{"compound": "freestanding HfO2 membrane with (110) faces and 8 cation layers, derived from the polar oIII polymorph (Pca2_1)", "system": "polarization along c, NH substituted for O on both surfaces, 1 per surface per 36 Å² cell", "method": "HSE06 on r2SCAN+rVV10 geometries", "remark": "not checked against measurements; sensitive to the arrangement of H; the k-mesh can miss a band edge", "χ (bulk CBM, two-surface average) [eV]": 0.64}
{"compound": "a free-standing (101) film of 5 cation layers cut from tetragonal (P42/nmc) Hf0.5Zr0.5O2", "system": "indexed on a 3.6 × 3.6 × 5.2 Å cell, Hf and Zr in alternate planes, with 4 × (O added as a peroxide) on each face per 45 Å² cell", "method": "one-shot HSE06 on r2SCAN+rVV10 orbitals and geometries", "remark": "not checked against measurements; it may have no barrier to the lower form; only metastable; the k-mesh can miss a band edge", "electron affinity (EA) from the bulk conduction band minimum, higher-vacuum-level face [eV]": 2.95, "electron affinity measured from the bulk EC to the lower of the two surface vacuum levels [eV]": 2.49}